PET-MAD-S 1.6 (machine-learned potential) predicts that SrPtSn2 (space group Cmcm) has a shear modulus (VRH average) of 16.46 GPa, a VRH Young's modulus of 45.35 GPa, a ν_H of 0.378, a longitudinal sound speed in the polycrystalline material of 3.200 km/s, a polycrystalline shear wave velocity of 1.418 km/s and a Debye temperature from elastic constants of 160.0 K.